DFT results

Q: What does DFT (r2SCAN) give for C occupying one Si site near the interface between (11-20)-oriented 4H-SiC and its SiO2 overlayer (6.8 Å into the 4H-SiC from interface 1) (remark: one site in one model; shallow levels aren't counted)?
A: The charge state stable throughout the bandgap of 4H-SiC is 0.00 e.